First-principles data

At the evGW0@PBEsol level, zinc-blende BP in F-43m ((111)-plane biaxial strain: -2.4%) shows a theoretical band gap of 1.83 eV. Experimentally, unstrained BP (F-43m) has a band gap of 2.1 eV.